{"formula": "amorphous InGaZnO4", "case": "O atom (bonded to 2 In and 2 Zn; 3.80 Å from the defect) at an O vacancy holding one H (charge -1; as H on metal; the missing O was bonded to 3 In and 1 Zn; nearest metals Zn at 1.6 Å, In at 2.0 Å, In at 2.3 Å, In at 2.5 Å and Ga at 3.6 Å)", "xc": "r2SCAN", "remark": "not checked against measurements; a learned potential made the glass; metals trap two of the electrons, and in HSE06 such forms are almost never as stable as charge +1; without the cell's charged background, about 0.2 eV higher per unit of positive charge; with the core hole its sign may differ", "initial-state O 1s core-level binding energy shift relative to the O average in the defect-free film [eV]": 0.56, "initial-state ΔBE(O 1s) vs. the same atom without the defect [eV]": -0.03}